| Compound | Symmetry | System | Theory | Remark | Result |
|---|---|---|---|---|---|
| amorphous SiO2 surface bearing 4.1 OH groups per nm² | - | reaction O-H* + Ru(PhEt)(Et-chd) → O-Ru(Et-chd)(PhEt·H)* (Ru(PhEt)(Et-chd) = (1-ethyl-1,4-cyclohexadiene)(ethylbenzene)ruthenium), supercell area of 1.45 nm² | r2SCAN+rVV10 | not checked against measurements; one patch of a glass that a learned potential made; the slab has a lower form | ΔE_rxn (separated reactants → adsorbed products) -0.92 eV |
| free-standing (001) slab of polar orthorhombic (Pca21) HfO2 with 7 cation layers | - | bulk P ∥ c, clean slab, +/− faces set by P as cut | r2SCAN on r2SCAN+rVV10 geometries | not checked against measurements; the film left that phase as it relaxed, and what it became depends on the search | surface excess energy per unit area relative to the parent crystal, averaged over both sides 1.662 J/m^2; relative energy ΔE referenced to monoclinic P21/c bulk 449.9 meV per cation; electron potential energy in vacuum outside the positive polar surface minus that outside the negative one -0.06 eV |
| dissociation of InCl2 into InCl and Cl in the gas phase | - | - | r2SCAN-D4//ωB97X-D3(BJ) | not checked against measurements | dissociation energy at 0 K 2.05 eV |
| amorphous Al2O3 surface bearing 7.2 OH groups per nm² | - | reaction C6H5S* + H* → PhSH at a full inhibitor layer of benzenethiol (bound by PhSH + OH* → C6H5S* + H2O; 2.7 per nm²), supercell area of 1.11 nm² | ωB97M-V//r2SCAN+rVV10 | r2SCAN+rVV10 missed its lab check on layers' densities and losses; one patch of a glass that a learned potential made; other bonds change too; the reference surface relaxed to a lower form; the slab has a lower form | ΔE_rxn (separated products) 0.69 eV; gaseous product desorption energy 0.84 eV |
| V_O in a-Ga-Zn-O (Ga:Zn = 1:2) | - | - | r2SCAN | a learned potential made the glass; not checked against measurements; the RPA puts such levels lower in energy | standard deviation of the (+2/0) charge transition level over sites 0.24 eV; standard deviation over sites of the transition level ε(+2/0), including any exothermic hop at each charge 0.22 eV; standard deviation over sites of the +2/0 transition level, both charges at one site 0.22 eV |
| Ru self-adatom on hcp Ru(11-20) | - | ideal bulk termination | PBEsol | the same calculation in r2SCAN missed its lab check; uses lower magnetic states in which it wasn't relaxed; this ideal face wouldn't be stable in equilibrium | hopping barrier along [001] 0.84 eV; Em (⊥ [001]) 1.45 eV |
| Co(0001) (clean surface) | - | surface Co atom (bonded to 9 Co, and to Si of the adsorbate; level with the adsorbate-free surface's top heavy atom; one of 2 alike) beside the adsorbed product of the step SiMe3* → SiMe2* + Me* (earlier: SiMe3(NMe2) dissociates at its bond to NMe2), at a coverage of 1.19/nm² | r2SCAN ΔSCF on r2SCAN+rVV10 geometries | its lab check passed, but had no case like this; its calibration, in a metal, may not carry over; the product may have lower forms; about the mean of a spin-split line | binding energy of the Co 2p3/2 photoemission line (zero at the Fermi level, calibrated using one measured line) 778.36 eV |
| As-site-doped InAs (F-43m) with 6.6×10²⁰ C atoms per cm³ (3.7% of that sublattice) | - | periodically arranged neutral impurities, cell dimensions from r2SCAN+rVV10 for the undoped crystal, no spin-orbit interaction | r2SCAN | not checked against measurements | rigid-band EV − EF of the undoped host at the same hole density 0.203 eV; rigid-band density of states at the Fermi level of the undoped host at the same hole concentration 5e+21 per eV per cm³ |
| Mo(NH)I3* → MoI3* + NH* on the Mo/N-terminated β-Mo2N(001) surface | - | - | harmonic transition-state theory on rev-vdW-DF2 | this method missed its lab check on barriers; only an estimate, as no saddle converged | base-10 logarithm of the per-site reverse rate constant in s⁻¹ at 300 °C and unit coverages 7.8 |
| gas-phase ion-pair formation e⁻ + ZnEt(NHMe) → Zn(NHMe)⁻ + C2H5⁺ + e⁻ | - | - | ωB97M-V//ωB97X-D3(BJ) | not checked against measurements | 0 K thermochemical threshold energy 9.71 eV |
| gas-phase reaction [NbI5]2 → 2 NbI5 | - | - | ωB97M-V//PBE0-D3(BJ) | not checked against measurements | ΔH_diss(298 K) 63.7 kJ mol⁻¹; ΔG (298 K, 1 bar) 3 kJ mol⁻¹; ΔG (500 K, 1 bar) -43 kJ mol⁻¹; ΔG (700 K, 1 bar) -89 kJ mol⁻¹ |
| an isolated pair of neutral Li and N atoms | - | lowest electronic state found, relative to the separate atoms | scalar-relativistic r2SCAN | not checked against measurements | interaction potential at an internuclear distance of 0.05 Å 4502.5 eV; interaction potential at an internuclear distance of 0.07 Å 2904.9 eV; interaction potential at an internuclear distance of 0.1 Å 1772.0 eV; interaction potential at an internuclear distance of 0.125 Å 1273.5 eV; interaction potential at an internuclear distance of 0.15 Å 954.9 eV; interaction potential at an internuclear distance of 0.2 Å 576.6 eV |
| gaseous V(OH)4 | - | name: tetrahydroxovanadium | binary-encounter-Bethe (BEB) theory on Hartree-Fock orbitals with an ωB97M-V threshold | not checked against measurements; its ionization threshold is unsure; Hartree-Fock's electronic state may differ from DFT's | total electron impact ionisation cross-section at 10 eV 0.0634 Å²; total electron impact ionisation cross-section at 12 eV 0.179 Å²; total electron impact ionisation cross-section at 15 eV 0.511 Å²; total electron impact ionisation cross-section at 20 eV 2.21 Å²; total electron impact ionisation cross-section at 30 eV 5.30 Å²; total electron impact ionisation cross-section at 50 eV 8.34 Å² |
| InGaZnO4 in the amorphous phase | - | O atom (bonded to 1 In, 1 Ga and 2 Zn; to 1 In, 1 Ga and 1 Zn without the defect; 2.59 Å from the defect) at an O vacancy holding two H (charge 0; as two H on metals; the missing O was bonded to 2 Ga and 1 Zn; nearest metals Ga at 1.9 Å, Zn at 2.1 Å, Ga at 2.5 Å, Ga at 3.1 Å and Zn at 3.4 Å) | r2SCAN | not checked against measurements; a learned potential made the glass; with the core hole its sign may differ | initial-state O 1s core-level binding energy shift relative to the O average in the defect-free film -0.31 eV; ΔEB(O 1s, initial state) with respect to the same site in the defect-free cell -0.01 eV |
| PF3 on Mo(110) with 6.8 preadsorbed O atoms per nm² | - | A = 1.75 nm² | rev-vdW-DF2 | this method missed its lab check on clean surfaces | energy of adsorption (negative = exothermic) -1.41 eV |
| CuAl2 | I4/mcm | F migration by the interstitial mechanism | RPBE on rescaled r2SCAN geometries | not checked against measurements | migration barrier for 3D diffusion without ZPE correction 1.18 eV; Em for 3D diffusion (incl. r2SCAN ZPE) 1.16 eV |
| the gas-phase dissociative ionization e⁻ + MnI(CO)2 → MnI(CO) + CO⁺ + 2 e⁻ | - | - | ωB97M-V//ωB97X-D3(BJ) | not checked against measurements | 0 K thermochemical threshold energy 14.86 eV |
| amorphous In-Ga-Zn oxide (In:Ga:Zn = 3:1:1) | - | O atom (neighbours Ga at 1.84 Å (which has 3 O), Ga at 2.02 Å (5 O), In at 2.05 Å (5 O); 2.91 Å from the defect) at an O vacancy holding one H (charge -1; as H on metal; the missing O was bonded to 2 In and 1 Ga; nearest metals Ga at 1.9 Å, In at 2.2 Å, In at 2.5 Å, In at 3.5 Å and In at 3.7 Å) | LAK on r2SCAN geometries | such values missed their lab check; a learned potential made the glass; it may ionize in a larger cell; metals trap two of the electrons, and in HSE06 such forms are almost never as stable as charge +1 | ¹⁷O NMR quadrupolar coupling parameter C_Q 4.52 MHz; quadrupolar asymmetry 0.33 |
| MnCl2 (10-14) | - | reaction Mn(py)* + 2 Cl* → Mn vacancy + MnCl2(py)(g) (py = pyridine) at a top Mn atom (originally bonded to 5 Cl), cell area 1.58 nm² | r2SCAN+rVV10 | not checked against measurements | etch product desorption energy 2.76 eV |
| Pt | Fm-3m | free-standing 2.94 nm thick (100) film, 15 atomic layers, 300 K, current along [011], by projection on atomic spheres | PBEsol | - | surface-state fraction GSS/G of the ballistic conductance (states over 75% localised within 5 Å of the surface) 5 % |
| β-ZrF4(100) decorated with a single ZrF4 unit | - | reaction Zr* + 4 F* + H(Me2amd)(g) → ZrF3(Me2amd)(g) + HF(g) (Me2amd = N,N'-dimethylacetamidinate) at the added Zr atom (originally bonded to 6 F), cell area 1.54 nm² | ωB97M-V//r2SCAN+rVV10 | r2SCAN+rVV10 missed its lab check on which materials etch | overall reaction energy, normalized per atom removed 2.31 eV |
| the aqueous equilibrium [Ti(OH)4(H2O)2] + C2H6O2 ⇌ [Ti(C2H5O2)(OH)3] + 3 H2O | - | ligand, in any protonation state: ethylene glycol | r2SCAN-D4/SMD//B3LYP-D4 with 12 explicit outer waters | not checked against measurements, and ωB97M-V/SMD's mean absolute error on binding constants is 1.8 log units | log K at 25 °C 3.5 |
| antiparallel HfSe2 homobilayer switching from AbC AcB to AbC BaC stacking by interlayer sliding | - | P = 1 GPa along the layer normal, ABC notation starting at the bottom, uppercase for anion sites | rev-vdW-DF2 | not checked against measurements | in-plane lattice constant held at the single-layer value 3.734 Å; change in the vacuum-to-vacuum electric potential difference, top minus bottom -183.5 mV; half the magnitude of the change in 2D out-of-plane polarization on switching 0.812 pC/m; C11 (2D, monolayer) 72.4 N/m; C12 (2D, monolayer) 13.2 N/m |
| wurtzite ZnO | P63mc | F on O's site next to N on O's site, charge +1, spin 1/2, about Cs symmetry, nucleus: O with 4 Zn at 1.97 to 1.99 Å, 3.16 Å from the atom with the most spin, mean of 2 alike | PBEsol on HSE06 geometries | - | a_iso(¹⁷O) -8.34 MHz; axial component of the ¹⁷O hyperfine tensor, (A∥ − A_iso)/2 -9.46 MHz; ¹⁷O quadrupole coupling constant -0.88 MHz; net spin within the atom's Voronoi cell 0.057 electrons |